Calculated properties

Crystal & Symmetry & Case & Method & Remark & Specific surface energy [J/m2] \\
\hline
ScZrGa4 & Imm2 & (010) surface, 9.8 Å film & PET-OMAD-S (machine-learned potential) & - & 1.54 \\
(11$\bar{2}$0) trigonal As$_3$GaIn$_3$P surface & P3m1 & 8.4 Å film & DFT-HSE06 & - & 0.48 \\
(11$\bar{2}$0) hexagonal aluminum diboride surface & P6/mmm & 9.0 Å film & WC & doubtful: it includes the strain energy of another functional's geometry & 2.26 \\
Sb5Se5S2 & C2/m & (100) surface, 6.6 Å film & HSEsol & doubtful: it includes the strain energy of another functional's geometry & 0.34 \\
(1 0 0) tetragonal Ba$_2$CrFO$_3$ surface & P4/nmm & 7.9 Å film & DFT-HSE06 & - & 0.80 \\
BaAg2Zn2 & I4/mmm & (100) surface, 9.4 Å film & TM & doubtful: it includes the strain energy of another functional's geometry & 0.84 \\
In5P2As2Sb & Cm & (010) surface, 8.6 Å film & r2SCAN+SOC & doubtful: it includes the strain energy of another functional's geometry & 0.56 \\
(0 0 1) tetragonal Mo$_2$Nb surface & I4/mmm & 14.3 Å film & r2SCAN+SOC & - & 3.93 \\
(1 1 0) monoclinic Br$_4$F$_2$Rb$_2$Ta surface & C2/m & 17.8 Å film & r2SCAN+D3(BJ)-ATM & doubtful: it includes the strain energy of another functional's geometry & 0.13 \\
(1 1 0) β-platinum(IV) oxide surface & - & 6.4 Å film & DFT-PBEsol & - & 1.27 \\
(1 1 0) orthorhombic CdS$_2$Zn surface & Pmn2$_1$ & 6.8 Å film & DFT-PBEsol & - & 0.39 \\
CoSe2 & Fd-3m & (001) surface, 9.6 Å film & DFT-HSE06 & doubtful: it includes the strain energy of another functional's geometry & 0.86 \\
(11$\bar{2}$0) trigonal Cd$_2$CsKSb$_2$ surface & P$\bar{3}$m1 & 7.2 Å film & PBEsol+D3(BJ) & doubtful: it includes the strain energy of another functional's geometry & 0.57 \\
Mn2CoZn & F-43m & (110) surface, 4.0 Å film & DFT-PBEsol & - & 2.32 \\
(11$\bar{2}$0) hexagonal B$_2$Nb$_4$SSn surface & P$\bar{6}$m2 & 6.6 Å film & r2SCAN+SOC & doubtful: it includes the strain energy of another functional's geometry & 2.51 \\
(1 0 0) tetragonal N$_3$Sc$_2$Y surface & P4/nmm & 9.8 Å film & DFT-HSE06 & - & 2.44 \\
Ir3Se2Te4 & C2/m & (100) surface, 9.7 Å film & DFT-HSE06 & doubtful: it includes the strain energy of another functional's geometry & 0.92 \\
(1 0 0) orthorhombic CGe$_3$ surface & Imm2 & 9.3 Å film & DFT-r2SCAN & - & 0.00 \\
(0 0 1) tetragonal barium orthogermanate surface & I4/mmm & 6.5 Å film & DFT-PBEsol & - & 0.36 \\
(0 0 1) monoclinic La$_2$Rh$_2$Zn surface & C2/c & 11.5 Å film & DFT-r2SCAN & - & 1.27 \\
(1 1 0) tetragonal AgRuScZr surface & P4mm & 4.5 Å film & DFT (LDA) & doubtful: it includes the strain energy of another functional's geometry & 1.53 \\
(0 0 1) α-gallium(II) bromide surface & - & 5.0 Å film & DFT-r2SCAN & - & 0.04 \\
(11$\bar{2}$0) trigonal AgAuIn$_2$Ni surface & P3m1 & 6.6 Å film & HISS & doubtful: it includes the strain energy of another functional's geometry & 0.93 \\
(10$\bar{1}$0) trigonal AsGa$_6$P$_5$ surface & P31m & 11.6 Å film & DFT-PBEsol & - & 0.78 \\
(0 1 0) monoclinic C$_2$N$_2$Ti$_5$V$_3$ surface & Cm & 6.8 Å film & DFT-r2SCAN & - & 2.46 \\
Mg4Cu2Zn & R-3m & (0001) surface, 14.1 Å film & r2SCAN+D3(BJ)-ATM & - & 1.04 \\
RuPtNi2 & P4/mmm & (110) surface, 11.2 Å film & DFT (LDA) & doubtful: it includes the strain energy of another functional's geometry & 2.86 \\
(10$\bar{1}$0) trigonal Au$_5$CuSn$_6$ surface & P$\bar{3}$1m & 19.3 Å film & DFT-HSE06 & doubtful: it includes the strain energy of another functional's geometry & 0.69 \\
(1 1 0) tetragonal AgTi$_4$Zn surface & P4/mmm & 4.2 Å film & DFT-HSE06 & doubtful: it includes the strain energy of another functional's geometry & 1.96 \\
(1 0 0) tetragonal As$_2$Fe$_4$Y surface & P4$_2$/mnm & 10.7 Å film & DFT-HSE06 & doubtful: it includes the strain energy of another functional's geometry & 1.47 \\
(1 0 1) tetragonal Pt$_3$VZn$_2$ surface & P4/mmm & 10.7 Å film & r2SCAN+SOC & doubtful: the cell, or its vacuum, may be too small for this result & 1.99 \\
(1 1 1) cubic IrRh$_3$ surface & Pm$\bar{3}$m & 4.4 Å film & DFT-HSE06 & doubtful: it includes the strain energy of another functional's geometry & 2.35 \\